Simulation summary

## Zr6CuBi2 (P-62m)
r2SCAN results
B0: 110 GPa

## LaNi2Al5 (Immm)
PBE results
B0: 95 GPa

## TiMo3Sn (#160), non-spin-polarized
r2SCAN results
B0: 206 GPa

## PbO (#198)
r2SCAN results
B0: 32 GPa
measured: PbO (phase not stated): bulk modulus = 23.1 GPa